Computed values

We ran r2SCAN meta-GGA on orthorhombic SmAuAl in No. 62 and found that its plasma energy ħω_p is 3.4 eV, its root-mean-square Fermi velocity is 0.40 ×10⁶ m/s, its Fermi-level density of states g(EF) summed over spin is 0.59 per eV per atom, its electron–phonon coupling constant λ is 0.52, its transport e-ph coupling strength (λtr) is 0.55 and its phonon energy at which the cumulative transport electron-phonon coupling reaches half its total is 10 meV.
We ran PBEsol + SOC on La5PtSe4 in I4/mmm and found that its plasma energy ħω_p is 3.0 eV, its root-mean-square Fermi velocity is 0.43 ×10⁶ m/s, its ħω_ln is 9.6 meV, its coupling-weighted RMS phonon energy is 12 meV, its λ⟨ω²⟩ is 44 meV² and its λ-weighted median phonon energy is 9.8 meV.
When hexagonal titanium arsenide in No. 194 is calculated with r2SCAN meta-GGA, the plasma energy ħω_p is 2.6 eV, the root-mean-square Fermi velocity is 0.31 ×10⁶ m/s, the Fermi-level density of states g(EF) summed over spin is 0.47 per eV per atom, the electron–phonon coupling constant λ is 0.19, the transport e-ph coupling strength (λtr) is 0.24 and the phonon energy at which the cumulative transport electron-phonon coupling reaches half its total is 26 meV.
We ran PBEsol + SOC on HfTi3N4 in Pm-3m and found that its plasma energy ħω_p is 7.7 eV, its root-mean-square Fermi velocity is 0.74 ×10⁶ m/s, its Fermi-level density of states g(EF) summed over spin is 0.41 per eV per atom, its electron–phonon coupling constant λ is 0.75, its transport e-ph coupling strength (λtr) is 1.02 and its phonon energy at which the cumulative transport electron-phonon coupling reaches half its total is 26 meV.
When ZrSi2-type hafnium digermanide is calculated with r2SCAN meta-GGA, the plasma energy ħω_p is 3.9 eV, the root-mean-square Fermi velocity is 0.63 ×10⁶ m/s, the ħω_ln is 16 meV, the coupling-weighted RMS phonon energy is 19 meV, the λ⟨ω²⟩ is 120 meV² and the λ-weighted median phonon energy is 16 meV.
When monoclinic Ca₂Pt₂Ga in No. 15 is calculated with PBEsol + SOC, the plasma energy ħω_p is 2.1 eV, the root-mean-square Fermi velocity is 0.32 ×10⁶ m/s, the ħω_ln is 13 meV, the coupling-weighted RMS phonon energy is 16 meV, the λ⟨ω²⟩ is 61 meV² and the λ-weighted median phonon energy is 12 meV.
When hexagonal CaMgGa in No. 189 is calculated with r2SCAN meta-GGA, the plasma energy ħω_p is 4.1 eV, the root-mean-square Fermi velocity is 0.52 ×10⁶ m/s, the Fermi-level density of states g(EF) summed over spin is 0.59 per eV per atom, the electron–phonon coupling constant λ is 0.36, the transport e-ph coupling strength (λtr) is 0.40 and the phonon energy at which the cumulative transport electron-phonon coupling reaches half its total is 14 meV.
We ran r2SCAN meta-GGA on LaCuAl3 in I4mm and found that its plasma energy ħω_p is 4.3 eV, its root-mean-square Fermi velocity is 0.71 ×10⁶ m/s, its ħω_ln is 19 meV, its coupling-weighted RMS phonon energy is 24 meV, its λ⟨ω²⟩ is 130 meV² and its λ-weighted median phonon energy is 17 meV.